Calculated properties

ScSn3Bi5 (P3m1) | r2SCAN+rVV10 | density 7.93 g/cm³ | energy above competing phases 123 meV/atom | cohesive energy 3.11 eV/atom | states at Fermi level 0.54 per eV per atom
ZnCoO2 (Pna21) | r2SCANh | largest atomic moment 2.45 μB | magnetisation 0.00 T | lead of parallel spins over the best other order -30 meV per magnetic atom
Fe7CoRh6 (R-3) | r2SCAN+DMFT at 600 K with a fixed double counting, paramagnetic | paramagnet's gap by DMFT 0.0 eV | largest instantaneous local moment along one axis by DMFT 2.89 μB | paramagnet's largest lasting local moment along one axis by DMFT 2.69 μB
Li2SiO3 (Cmc21) | r²SCAN | net moment 0.0 μB per atom
LaCo2As2 (I4/mmm) | r²SCAN | energy of formation -0.8 eV per atom
Mn2Fe3Co7Ga2 (R-3m) | r²SCAN | largest atomic moment 3.07 μB | magnetisation 1.71 T | size of the spin polarisation at Fermi level 4 % | lead of parallel spins over the best other order 62 meV per magnetic atom
TiGa2Sn2 (Cmmm), no spin | r²SCAN | energy of formation -0.2 eV per atom
TiSn2As4 (P3m1) | r2SCAN+rVV10 | density 6.44 g/cm³ | energy above competing phases 67 meV/atom | cohesive energy 3.74 eV/atom | states at Fermi level 0.38 per eV per atom
Ba3Si2B6O16 (P-1) | G₀W₀@r2SCAN, before the exciton | calculated band gap by G0W0, before the exciton 8.68 eV
VMo (Pm-3m) | r²SCAN | energy of formation -0.1 eV per atom
hexagonal Sc3In (P63/mmc) | r²SCAN | bulk modulus 68 GPa
Zr2N2Te (P63/mmc) | r2SCAN+rVV10 | energy of formation -1.7 eV per atom